First-principles data

Ni2AuSn (space group Amm2, no. 38) by PBEsol → reflectance at 589 nm 49.04 %, refractive index at 589 nm 2.512, extinction coefficient at 589 nm 2.717, refractive index at 193 nm 1.563, extinction coefficient at 193 nm 2.094
TaP (space group I41md) by WC → reflectance at 589 nm 48.98 %, refractive index at 589 nm 4.248, extinction coefficient at 589 nm 2.401, refractive index at 193 nm 2.489, extinction coefficient at 193 nm 2.736
A15 Cr3Ge by PBEsol → reflectance at 589 nm 64.66 %, refractive index at 589 nm 3.757, refractive index at 193 nm 1.959, extinction coefficient at 193 nm 2.092
WMoPd4 (space group P4/mmm, no. 123) by MVS → reflectance at 589 nm 64.13 %, refractive index at 589 nm 2.358, extinction coefficient at 589 nm 3.876, refractive index at 193 nm 0.973, extinction coefficient at 193 nm 2.413